Calculated properties

Si(100)-(2×1) surface with every surface dimer terminated by one F per atom, etch step (*Si)2(*SiF)Si• + CCl4(g) → (*Si)2(*SiF)SiCl + CCl3(g) (the dangling bond taking Cl from CCl4), 1.18 nm² cell; rev-vdW-DF2//r2SCAN+rVV10 (remark: not checked against measurements); adsorption energy before reaction (negative if bound) -0.40 eV; ΔE (separated reactants → separated products) -1.16 eV; energy change from the separated reactants to the products as adsorbed, desorption not included -1.37 eV; reaction energy of the product desorption step 0.20 eV
α-cristobalite SiO2(101) with 4.9 single silanols per nm², reaction O-Hf(C5H5)(NMe2)2* + NH3 → O-Hf(C5H5)(NH2)(NMe2)* + HNMe2 (co-reactant's ligand exchange; following O-H* + HfCp(NMe2)3 → O-Hf(C5H5)(NMe2)2* + HNMe2; the grafted Hf is bonded to one O of the surface), 1.63 nm² cell; rev-vdW-DF2//r2SCAN+rVV10 (remark: not checked against measurements); adsorption energy before reaction (negative if bound) -0.70 eV; reaction energy at the most stable site found, from separated reactants to separated products -0.04 eV
Si0.5Ge0.5(100)(2×1) with one H per dimer atom, etch step (*Ge)2(*SiH)Ge(OH) + H2O(g) → (*Ge)2Ge(OH)2 + *SiH2 (H2O breaking the Ge-Si dimer bond), 1.22 nm² cell; r2SCAN+rVV10 (remark: not checked against measurements; one random arrangement of the alloy); adsorption energy before reaction (negative if bound) -0.50 eV; reaction energy from the separated reactants to the product -0.41 eV
bare β-Si3N4(0001), reaction MeOH → OMe* + H* (dissociative adsorption), 1.50 nm² cell; HSE06-D3(BJ)//r2SCAN+rVV10 (remark: not checked against measurements); reactant adsorption energy (negative if bound) -1.70 eV; reaction energy relative to the separated reactants -3.44 eV; reaction energy (from the separated reactants to the product, at the best site found) -3.98 eV
Ge(110), with one H on each top Ge atom, etch step (*Ge)(*GeH)2GeF + HCl(g) → (*Ge)(*GeH)GeClF + *GeH2 (HCl breaking the Ge-Ge chain bond), 1.36 nm² cell; RPBE//r2SCAN+rVV10 (remark: not checked against measurements); reactant adsorption energy (negative if bound) -0.09 eV; reaction energy from separated reactants to product 1.02 eV
otherwise unpassivated Al0.25Ga0.75N(10-10) surface, reaction NH3(g) + CH3* → NH2* + CH4(g) (exchange with a surface group; the molecule's H atom bonds to the surface group's C atom, and the rest of the molecule stays on the surface) at a surface Ga atom, a neighbouring N bears H, 1.29 nm² cell; HSE06-D3(BJ)//r2SCAN+rVV10 (remark: not checked against measurements; one random arrangement of the alloy); adsorption energy before reaction (negative if bound) -1.68 eV; energy of the separated products relative to the separated reactants -0.40 eV; E_rxn with the gaseous product still adsorbed, relative to the separated reactants -0.70 eV; E_des (product) 0.30 eV